Formula  Space group  Method  Remark  ΔE$_{mix}$ vs. Cm TiPtS$_3$Se and Cm TiPtS$_3$Te [meV per atom]
Ti$_2$Pt$_2$S$_6$TeSe  P1  HSE06+D3(BJ)  doubtful: it includes the strain energy of another functional's geometry  0.255